DFT results

Formula	Space group	Method	Result
Bi₂YSbO₆	P2/c, monoclinic	r2SCAN+U	density 7.06 g/cc
Na8Al6Si6O24S	P23	r²SCAN	volume per atom 16.1 A^3/atom
Ga₃Hf₄Y₂N₃(310) surface	Cmcm, orthorhombic	r²SCAN	electron work function 3.72 eV
GaAlNH₃Se₃	P2₁, monoclinic	rev-vdW-DF2	E_f -0.57 eV/atom
ZrSn2O6	Pbcn	r²SCAN	E_f -2.46 eV/atom
Sn₂CdMgAs₄	I-4, tetragonal	r²SCAN	density 5.00 g/cc; energy relative to competing phases 0 meV/atom; E_coh 2.91 eV/atom
NbAlBaRaO₆	F-43m, cubic	r²SCAN	volume per atom 13.0 A^3/atom
Ga₂Pt₂Ba₅O₅	I4/mmm, tetragonal	GGA-PBEsol	B0 88 GPa
Al₂TiGe	I-4m2, tetragonal	r²SCAN	particle elongation (Gibbs–Wulff construction) 1.09; flatness of the equilibrium crystal habit 1; mean surface energy of the equilibrium morphology 1.27 J/m²; 5 nm particle formation energy -0.207 eV/atom; sphericity of the equilibrium crystal shape 0.92
Ti₂ThRb₂O₇(001) surface	I4/mmm, tetragonal	r²SCAN	valence band maximum below the vacuum level 3.32 eV
Cu₃Ba₂Si	P6/mmm, hexagonal	r²SCAN	magnetic moment per atom 0.00 μB per atom
AgScW2O8	C2/c	r²SCAN	density 7.29 g/cc; E_coh 6.21 eV/atom